First-principles data

We ran DFT-PBEsol on β-AlLi and found that its density of states N(E) averaged over approximately E<sub>F</sub> ± 0.2 eV is 0.180 states/eV per atom and its average electron speed at the Fermi level is 5.529 10⁵ m/s.

When the (100) surface plane of Ga<sub>2</sub>Zn<sub>2</sub>K (P4/nmm) (4.4 Å thick film) is calculated with DFT-PBE, the density of states N(E) averaged over approximately E<sub>F</sub> ± 0.2 eV is 0.432 states/eV per atom.

When the (010) surface of WP2 (Cmc21) (11.2 Å film) is calculated with DFT (LDA), the density of states N(E) averaged over approximately E<sub>F</sub> ± 0.2 eV is 0.396 states/eV per atom.

We ran DFT-r2SCAN on the (110) surface plane of rock salt ZrN (14.5 Å thick film) and found that its density of states N(E) averaged over approximately E<sub>F</sub> ± 0.2 eV is 0.367 states/eV per atom.

When the (110) surface of Ru2PtNi2Al5 (P4/mmm) (4.3 Å film) is calculated with DFT-r2SCAN (remark: doubtful), the density of states N(E) averaged over approximately E<sub>F</sub> ± 0.2 eV is 0.613 states/eV per atom.

We ran DFT (LDA) on the (11-20) surface plane of Al<sub>4</sub>CuRu (R-3m) (4.0 Å thick film) and found that its density of states N(E) averaged over approximately E<sub>F</sub> ± 0.2 eV is 0.700 states/eV per atom.

When the (110) surface plane of half-Heusler PtMnSb (11.0 Å thick film) is calculated with DFT-r2SCAN, the density of states N(E) averaged over approximately E<sub>F</sub> ± 0.2 eV is 0.415 states/eV per atom, the degree of spin polarisation around E<sub>F</sub> is 19.12 % and the largest atomic spin magnetic moment is 4.225 μ_B.

When a slab cut parallel to the (10-10) plane of Mo<sub>2</sub>Nb (roughly 12 Å in thickness, a {211} face of the cubic parent, outermost molybdenum substituted with rhenium) is calculated with DFT-PBEsol (remark: doubtful), the density of states N(E) averaged over approximately E<sub>F</sub> ± 0.2 eV is 0.788 states/eV per atom.